Within RPBE//rev-vdW-DF2, the reaction Ru(chd)* → Ru(cyclo[CH2CHCHCHCHCH])* + H* on Al/Ru-terminated RuAl(110) (chd: 1,3-cyclohexadiene) (remark: this method puts whole depositions too far uphill; an adsorbate's ring lies on the surface, and has nearly left its metal) is found to have a ΔE_r (each adsorbed species calculated separately) of -0.02 eV.

The etch step (*GeF)(*Si)2SiF + F(g) → (*Si)2SiF2 + *GeF• (F• breaking the Si-Ge dimer bond, from the Si side) on Si0.5Ge0.5(100)-(2×1) with one F per dimer atom (r(Si–F) 1.59 Å, r(Si–Si) 2.35 and 2.36 Å, r(Si–Ge) 2.47 Å in the initial state, 1.22 nm² cell) was studied in r2SCAN+rVV10 (remark: not checked against measurements; one random arrangement of the alloy), where its E(product) − E(separated reactants) equals -4.54 eV.

the reaction between adsorbed H2O and one oxygen adatom forming 2 surface-bound OH species on the (100) face of iridium was studied in RPBE//rev-vdW-DF2 (remark: not checked against measurements), where its ΔE_r (each adsorbed species calculated separately) equals -0.35 eV.

CH3OH* + Cl* → CH3O* + HCl* over Mo(110) at an Cl precoverage of 5.3 per nm² (simulation cell of 1.12 nm² in the surface plane) was studied in r2SCAN+rVV10//rev-vdW-DF2 (remark: not checked against measurements; the layer rearranges into a higher form than its reference, and a lower one may exist; an adsorbed state may be short-lived), where its ΔE_r (each adsorbed species calculated separately) equals 0.68 eV.

Within r2SCAN+rVV10, the etch step (*O)2(*SiCl)SiCl + Cl(g) → (*O)2SiCl2 + *SiCl• (Cl• breaking the Si-Si dimer bond; O inserted in two of its back bonds) on Cl-terminated Si(100)-(2×1), one Cl per dimer atom (lateral cell area of 1.18 nm²) (remark: not checked against measurements; its electronic state is in doubt; without the halogen atom's spin-orbit coupling) is found to have an E(product) − E(separated reactants) of -2.10 eV.

loss of one H atom from adsorbed CH3CH2CH3 to the surface, forming CH3CH2CH2* and H*, on Al-terminated Ni2Al3(10-11) was studied in rev-vdW-DF2 (remark: not checked against measurements), where its ΔE_r (each adsorbed species calculated separately) equals -0.43 eV.

Within r2SCAN on r2SCAN+rVV10 geometries, the reaction La-O + CH3OH → La-OCH3 + H-O of one molecule with one La-O bond in glassy La2O3 (one scissile bond of 2.37 Å picked for a low-energy TS, attacked La centre bearing 5 O, departing O bearing 4 La at 103°, 112° and 139° to the scissile bond) (remark: the same calculation in r2SCAN+rVV10 missed its lab check on reaction energies; a learned potential made the glass; other bonds change too; the search is unsure in glasses with a metal; the molecule falls apart with no barrier; the attacked bond doesn't fully break) is found to have an energy of reaction from the separated gas molecule and glass, negative when energetically favored of -0.34 eV.

the step ZrCl4* + AlH3* → AlH3Cl* + ZrCl3* on ZrAl3(110) (D0_23 structure, Al-terminated) was studied in rev-vdW-DF2 (remark: this method puts whole depositions too far uphill), where its ΔE_r (each adsorbed species calculated separately) equals 0.81 eV.

CH2NCH* → CHNCH* + H* on Pt(111) was studied in optB88-vdW//rev-vdW-DF2 (remark: not checked against measurements), where its ΔE_r (each adsorbed species calculated separately) equals 0.18 eV.

the reaction Al(N(CH3)2)2(acac)* → Al(N(CH3)2)(acac)* + N(CH3)2* on Al-terminated NiAl(100) (acac: acetylacetonate) was studied in optB88-vdW//rev-vdW-DF2 (remark: this method puts whole depositions too far uphill), where its ΔE_r (each adsorbed species calculated separately) equals -0.33 eV.

the surface reaction Ni(CH2CHCH2)* ⟶ Ni* + CH2CHCH2* over Si-terminated NiSi2 (111) bearing 7.8 Si per nm² of precoverage (simulation cell of 1.15 nm² in the surface plane) was studied in r2SCAN+rVV10//rev-vdW-DF2 (remark: this method puts whole depositions too far uphill; the surface itself rearranges), where its ΔE_r (each adsorbed species calculated separately) equals -0.59 eV.

The reaction AsH3(g) → AsH2* + H* (dissociative adsorption; AsH2 goes to the Al rest atom and H to the Al adatom) at an adatom and the nearest rest atom (bare Al and bare Al) on clean (0001) surface of AlN with aluminum adatoms in a 2×2 pattern (periodic cell with a 1.00 nm² cross section) was studied in HSE06-D3(BJ)//r2SCAN+rVV10 (remark: not checked against measurements; one fragment hasn't reached its own site; other bonds change too), where its energy of reaction from isolated reactants to product equals -2.41 eV.

Within RPBE//r2SCAN+rVV10, the etch step (*N)2(*NH)Si(CH3) + HF(g) + H2O(g) → (*N)2SiF(CH3)···*NH2 + H2O(g) (HF adding across the Si-N back bond (to *NH), with H2O as the proton's relay) on β-Si3N4(0001) with a mixed termination of 6.0 NH2 nm⁻² and 6.0 NH nm⁻² (periodic slab with a lateral area of 1.50 nm²) (remark: not checked against measurements) is found to have a reaction energy ΔE_r (free reactants → free products) of 1.16 eV, an E(separated products) − E(separated reactants) at the best site found of 1.03 eV and an adsorbed product complex energy with respect to the isolated reactants of 0.98 eV.

WCl* → W* + Cl* on Si-terminated tetragonal WSi2(112) with 4.8 preadsorbed I atoms per nm² (simulation cell of 1.24 nm² in the surface plane) was studied in r2SCAN+rVV10//rev-vdW-DF2 (remark: this method puts whole depositions too far uphill; the surface itself rearranges; the layer rearranges into a higher form than its reference, and a lower one may exist), where its ΔE_r (each adsorbed species calculated separately) equals -0.03 eV.

Within r2SCAN on r2SCAN+rVV10 geometries, the reaction Si-N + CH3OH → Si-OCH3 + H-N of one molecule with one Si-N bond in a-SiOCN containing 11 at.% H (Si40O40N18C10H14 cell) (one 1.72 Å bond picked for low TS energy, with 1 O and 3 N on the attacked Si and 1 H and 2 Si on the leaving N, whose other bonds make 116° and 116° with the reacting bond) (remark: the same calculation in r2SCAN+rVV10 missed its lab check on reaction energies; the glass is a bond-switching model; the attacked bond doesn't fully break) is found to have an energy of reaction from the separated gas molecule and glass, negative when energetically favored of -0.32 eV.

Within RPBE//rev-vdW-DF2, the reaction PF2O* → PFO* + F* on Rh(100) (remark: not checked against measurements) is found to have a ΔE_r (each adsorbed species calculated separately) of 0.16 eV.

Within r2SCAN on r2SCAN+rVV10 geometries, the reaction As-Se + HF → As-F + H-Se of one molecule with one As-Se bond in glassy As2Se3 (a single 2.43 Å bond, picked for its low product energy, between the attacked As (bound to 3 Se) and the leaving Se (bound to 2 As, bond angle 88°)) (remark: the same calculation in r2SCAN+rVV10 missed its lab check on reaction energies; a learned potential made the glass) is found to have an energy of reaction from the separated gas molecule and glass, negative when energetically favored of 0.16 eV.

Within HSE06-D3(BJ)//r2SCAN+rVV10, the reaction O-H* + Zr(NMe2)4 → O-Zr(NMe2)3* + HNMe2 (first ligand exchange) on hydroxylated monoclinic HfO2(001), with 7.6 bridging OH per nm² (1.06 nm² cell) (remark: not checked against measurements) is found to have a reaction energy after byproduct desorption, relative to the separated reactants of -2.56 eV, a reaction energy at the best site found, after byproduct desorption and relative to the separated reactants of -3.03 eV, a reaction energy ΔE from non-interacting reactants to adsorbed products, desorption not included of -3.05 eV and a ΔE_des (gaseous product) of 0.49 eV.

the CO2* → CO* + O* step on the (001) face of Al/Cu-terminated η2-CuAl, indexed with b < c < a was studied in rev-vdW-DF2 (remark: not checked against measurements), where its ΔE_r (each adsorbed species calculated separately) equals 0.27 eV.

The ligand transfer O* + SOBr2 → O-SOBr* + Br*, which hands Br to a top In atom (originally bonded to 5 O) on clean (111) surface of bixbyite In2O3 (lateral cell area of 1.78 nm²) was studied in rev-vdW-DF2//r2SCAN+rVV10 (remark: not checked against measurements; the ligand ends on another atom), where its reaction energy from the separated reactants to the product, at the best site found equals -2.43 eV.

Within HSE06-D3(BJ)//r2SCAN+rVV10, the etch step (*Ge)2GeF2 + H(g) → (*Ge)GeHF2 + *Ge• (H• breaking the Ge-Ge back bond; once the site has reacted with 1 F2) on Ge(100)-(2×1):F with one F per dimer atom (periodic slab with a lateral area of 1.28 nm²) (remark: not checked against measurements) is found to have an E(product) − E(separated reactants) of -1.25 eV and a reaction energy from separated reactants to product at the most favorable site found of -1.31 eV.

The etch step (*O)3Si(OH) + HF(g) + NH3(g) → (*O)3SiF + H2O(g) + NH3(g) (HF replacing OH, with NH3 as the proton's relay) on SiO2 (amorphous, free surface OH: 1.4 nm⁻²) (Si site with initial Si-O bond lengths of 1.62, 1.64, 1.64 and 1.66 Å, cleavage of the 1.62 Å bond, 1.45 nm² surface cell) was studied in HSE06-D3(BJ)//r2SCAN+rVV10 with a ωB97M-V cluster correction (remark: not checked against measurements; one patch of a glass that a learned potential made; one site of one small amorphous model; other bonds change too; the surface is metastable, as it has a lower form), where its reaction energy ΔE_r (free reactants → free products) equals -0.40 eV.

The reaction La-O + HCl → La-Cl + H-O of one molecule with one La-O bond in glassy La2Si2O7 (lowest obtained in a survey of bonds of the same type) was studied in rev-vdW-DF2 on r2SCAN+rVV10 geometries (remark: the same calculation in r2SCAN+rVV10 missed its lab check on reaction energies; a learned potential made the glass; the search is unsure in glasses with a metal; the attacked bond doesn't fully break), where its energy of reaction from the separated gas molecule and glass, negative when energetically favored equals -1.70 eV.

the reaction Mo((CH3)3CN)2(N(CH3)2)2* → Mo(CH3C(CH2)(CH3)N)((CH3)3CN)(N(CH3)2)2* + H* on Si-terminated Mo3Si(110) was studied in optB88-vdW//rev-vdW-DF2 (remark: this method puts whole depositions too far uphill), where its ΔE_r (each adsorbed species calculated separately) equals 0.08 eV.

The reaction Zr-O + HBr → Zr-Br + H-O of one molecule with one Zr-O bond in glassy Zr2Al2O7 (d(Zr–O) = 2.17 Å, site selected for a low-lying TS and product, Zr attacked (7 O neighbours), O leaving (1 Al + 2 Zr, at 99° and 138° to the bond)) was studied in PBE0-D3(BJ) on r2SCAN+rVV10 geometries (remark: the same calculation in r2SCAN+rVV10 missed its lab check on reaction energies; a learned potential made the glass; other bonds change too; the search is unsure in glasses with a metal; the molecule falls apart with no barrier; the attacked bond doesn't fully break), where its energy of reaction from the separated gas molecule and glass, negative when energetically favored equals -0.66 eV.

Within rev-vdW-DF2 on r2SCAN+rVV10 geometries, the reaction Si-CH3 + CH3OH → Si-OCH3 + CH4 of one molecule with one Si-CH3 bond in porous carbon-doped oxide (SiCOH) with a methyl-to-silicon ratio of 2:3 (Si27C18O45H54 supercell) (attack at the Si of one SiO3C1 unit, 1.84 Å bond picked for low saddle-point energy, leaving C attached to 3 H and 1 Si at 111°, 111° and 112° to this bond) (remark: the same calculation in r2SCAN+rVV10 missed its lab check on reaction energies; the glass is a bond-switching model) is found to have a ΔE_r (free gas + empty glass → reacted glass + free gaseous byproduct, < 0 if favorable) of -1.19 eV.

The reaction AsH3(g) → AsH2* + H* (dissociative adsorption) at the two atoms of one dimer (bare As and bare As) on clean AlAs(001) c(4×4)β (centrally placed dimer of its block, 1.28 nm² slab cell) was studied in HSE06-D3(BJ)//r2SCAN+rVV10 (remark: not checked against measurements; other bonds change too), where its energy of reaction from isolated reactants to product equals 0.77 eV.

the reaction SiCl3F* → SiCl3* + F* on Ni/Si-terminated NiSi(010) (axes b < a < c) was studied in optB88-vdW//rev-vdW-DF2 (remark: not checked against measurements), where its ΔE_r (each adsorbed species calculated separately) equals -0.98 eV.

the reaction Hf(N(CH3)2)3(NH2)(Cp)* → Hf(N(CH3)2)3Cp(NH)* + H* on Hf/N-terminated HfN(100) was studied in RPBE//rev-vdW-DF2 (remark: this method puts whole depositions too far uphill), where its ΔE_r (each adsorbed species calculated separately) equals -0.98 eV.

the surface reaction [CH3][N]1[Si]2[N]([CH3])[C]12[CH3]* → cyclo[C(CH3)(NCH3)N(CH3)Si]* on the (111) facet of Ni was studied in optB88-vdW//rev-vdW-DF2 (remark: not checked against measurements; a bond is so stretched that an adsorbate may be little more than its pieces), where its ΔE_r (each adsorbed species calculated separately) equals 0.78 eV.

The ligand transfer F* + TiCl4 → Cl* + TiFCl3, which hands Cl to a top Sc atom (originally bonded to 5 F; already with 2 Cl in place of as many F) on fivefold site of ScF3(100) (lateral cell area of 1.62 nm²) was studied in rev-vdW-DF2//r2SCAN+rVV10 (remark: not checked against measurements; other bonds change too), where its reaction energy ΔE = E(separated products) − E(separated reactants) equals -0.20 eV, its final-state energy before desorption, relative to the separated reactants equals -0.60 eV and its E_des(product) equals 0.40 eV.

the reaction HfCp2* → Hf(cyclo[CCHCHCHCH])(Cp)* + H* on Si-terminated HfSi(210) (axes b < c < a) was studied in optB88-vdW//rev-vdW-DF2 (remark: this method puts whole depositions too far uphill), where its ΔE_r (each adsorbed species calculated separately) equals -0.46 eV.